Simulation summary

With optB86b-vdW on r2SCAN geometries, we obtain for vacancy-mediated migration of Ti in RuSi in Pm3̄m (substitutional on the Si site, paired with V_Si) (remark: not checked against measurements; activation energies built on it missed their lab check) an Em (3D) of 3.71 eV and an energy of the highest solute–vacancy exchange transition state above the lowest-energy solute–vacancy pair of 3.71 eV.

Calculations on vacancy-mediated migration of Fe in Ru₂Al₃ in I4/mmm (substitutional on the Ru site, paired with V_Ru) with PBEsol on r2SCAN geometries (remark: not checked against measurements; an upper bound; activation energies built on it missed their lab check) yield a migration energy in the (001) plane of 3.14 eV, an upper bound on the migration barrier for three-dimensional diffusion of 5.94 eV and an energy of the highest solute–vacancy exchange transition state above the lowest-energy solute–vacancy pair of 2.57 eV.

With RPBE on r2SCAN geometries, we obtain for vacancy-mediated migration of La in NbSi₂ in P6₂22 (substitutional on the Si site, paired with V_Si) (remark: not checked against measurements; activation energies built on it missed their lab check) an Em along [001] of 2.45 eV, an upper bound on the migration barrier for three-dimensional diffusion of 2.96 eV and an energy of the highest solute–vacancy exchange transition state above the lowest-energy solute–vacancy pair of 2.45 eV.

Calculations on Zn migration by the interstitial mechanism in Ta4N3 in I4/mmm (vacancy-ordered rock-salt structure) with DFT-r2SCAN (remark: not checked against measurements; the ideal crystal is unstable in this method; a lower path may be missing) yield a migration energy in the (001) plane of 3.93 eV, an upper bound on the migration barrier for three-dimensional diffusion of 4.61 eV and a solution energy at the highest saddle point, relative to bulk Zn of 8.35 eV.